- amorphous (HfO$_2$)$_{0.844}$(Al$_2$O$_3$)$_{0.156}$: r2SCAN+rVV10 (remark: a learned potential made the glass; this method failed its lab check; its conductivities tend to be low) harmonic Allen-Feldman heat conductivity at room temperature 0.828 W/m-K, coefficient of thermal diffusivity at room temperature 0.327 mm²/s
- amorphous (SnO$_2$)$_{0.66}$(WO$_3$)$_{0.18}$(GeO$_2$)$_{0.16}$: r2SCAN+rVV10 (remark: a learned potential made the glass; this method failed its lab check; its conductivities tend to be low) harmonic Allen-Feldman heat conductivity at room temperature 0.601 W/m-K, coefficient of thermal diffusivity at room temperature 0.273 mm²/s
- amorphous (ZnO)$_{0.655}$(In$_2$O$_3$)$_{0.13}$(SnO$_2$)$_{0.215}$: r2SCAN+rVV10 (remark: a learned potential made the glass; this method failed its lab check; its conductivities tend to be low) harmonic Allen-Feldman heat conductivity at room temperature 0.797 W/m-K, coefficient of thermal diffusivity at room temperature 0.299 mm²/s
- amorphous Zn46Ge29Sn25 oxide: r2SCAN+rVV10 (remark: a learned potential made the glass; this method failed its lab check; its conductivities tend to be low) harmonic Allen-Feldman heat conductivity at room temperature 0.751 W/m-K, coefficient of thermal diffusivity at room temperature 0.297 mm²/s
- amorphous (Ta$_2$O$_5$)$_{0.426}$(Ga$_2$O$_3$)$_{0.213}$(ZnO)$_{0.361}$: r2SCAN+rVV10 (remark: a learned potential made the glass; this method failed its lab check; its conductivities tend to be low) harmonic Allen-Feldman heat conductivity at room temperature 0.726 W/m-K, coefficient of thermal diffusivity at room temperature 0.303 mm²/s
- amorphous Si$_{10}$B$_{75}$N$_{15}$ (at.%, 2.356 g/cc): r2SCAN+rVV10 (remark: a learned potential made the glass; this method failed its lab check; its conductivities tend to be low) harmonic Allen-Feldman heat conductivity at room temperature 1.29 W/m-K, coefficient of thermal diffusivity at room temperature 0.544 mm²/s
- amorphous Ge$_6$Si$_{10}$Te$_{49}$Se$_{35}$: r2SCAN+rVV10 (remark: a learned potential made the glass; the alloy has partly unmixed; this method failed its lab check; its conductivities tend to be low) harmonic Allen-Feldman heat conductivity at room temperature 0.122 W/m-K, coefficient of thermal diffusivity at room temperature 0.105 mm²/s
- amorphous Sb$_{46}$Te$_{54}$: r2SCAN+rVV10 (remark: a learned potential made the glass; this method failed its lab check; its conductivities tend to be low) harmonic Allen-Feldman heat conductivity at room temperature 0.161 W/m-K, coefficient of thermal diffusivity at room temperature 0.140 mm²/s
- amorphous (In$_2$O$_3$)$_{0.613}$(ZnO)$_{0.387}$: r2SCAN+rVV10 (remark: a learned potential made the glass; this method failed its lab check; its conductivities tend to be low) harmonic Allen-Feldman heat conductivity at room temperature 0.800 W/m-K, coefficient of thermal diffusivity at room temperature 0.316 mm²/s
- amorphous (HfO$_2$)$_{0.85}$(TiO$_2$)$_{0.15}$: r2SCAN+rVV10 (remark: a learned potential made the glass; this method failed its lab check; its conductivities tend to be low) harmonic Allen-Feldman heat conductivity at room temperature 0.874 W/m-K, coefficient of thermal diffusivity at room temperature 0.337 mm²/s
- amorphous (Al$_2$O$_3$)$_{0.191}$(TiO$_2$)$_{0.355}$(ZrO$_2$)$_{0.329}$(La$_2$O$_3$)$_{0.125}$: r2SCAN+rVV10 (remark: a learned potential made the glass; this method failed its lab check; its conductivities tend to be low) harmonic Allen-Feldman heat conductivity at room temperature 0.951 W/m-K, coefficient of thermal diffusivity at room temperature 0.390 mm²/s
- amorphous (ZnO)$_{0.54}$(GeO$_2$)$_{0.3}$(WO$_3$)$_{0.16}$: r2SCAN+rVV10 (remark: a learned potential made the glass; this method failed its lab check; its conductivities tend to be low) harmonic Allen-Feldman heat conductivity at room temperature 0.608 W/m-K, coefficient of thermal diffusivity at room temperature 0.256 mm²/s